Formula; Symmetry; Theory; Remark; Mixing energy relative to InTe and AlTe in the I4/mcm structure [meV per atom]
Al3InTe4; I-42m; MS0; doubtful: the cell and its end members may not have kept one structure; 97.24